MoS$_{2}$SeTeV (space group No. 6) by vdW-DF-cx (remark: doubtful: it includes the strain energy of another functional's geometry) => ΔE$_{mix}$ vs. R3m VMoS$_{2}$Te$_{2}$ and R3m VMoS$_{2}$Se$_{2}$ -3.834 meV per atom